Simulation summary

Crystal	System	Theory	Remark	Result
the reaction HCOOH* → HCOO* + H* on Mo(110) precovered with 2.7 CH2CHCH2 per nm²	1.12 nm² cell	r2SCAN+rVV10//rev-vdW-DF2	the same calculation in rev-vdW-DF2 missed its lab check on clean surfaces' barriers; the barrier may be too high, as the path starts above the reactants' lowest state	E_a from the adsorbed reactant 0.62 eV; activation energy of the reverse reaction from the separately adsorbed products 2.26 eV; ΔΔE_TS (covered − clean, each vs. gas phase) 0.42 eV
reaction Rh(acac)(cod)* → Rh(CH3C(O)CHC(CH2)O)(cod)* + H* on Rh(111) precovered with 10.2 Si per nm²	1.57 nm² cell, acac: acetylacetonate, cod: 1,5-cyclooctadiene	optB88-vdW//rev-vdW-DF2	the same calculation in rev-vdW-DF2 missed its lab check on clean surfaces' barriers; a bond is so stretched that an adsorbate may be little more than its pieces; an adsorbed state may be short-lived; the barrier may be far too high, as the path may not begin at the reactant's lowest pose; only an estimate, as no saddle converged	E_a from the adsorbed reactant 1.46 eV